| crystal | symmetry | functional | mean In-site bond distance (CN = 8) [angstrom] |
|---|---|---|---|
| Mg₂La₂Ag₃AuIn₂ | C2 | r2SCAN meta-GGA | 2.944 |